Computed values

| formula | symmetry | theory | remark | result |
|---|---|---|---|---|
| barium osmium aluminum oxide Ba2OsAlO6 | Fm-3m | DFT (r2SCAN) | not the ground state | unit-cell edge length a 7.914 Å; density 7.878 g/cc; mean nearest-neighbour distance 2.134 Å |
| CaSrSn2O6 | P4/mmm | LAK | - | theoretical minimum direct energy gap 3.199 eV |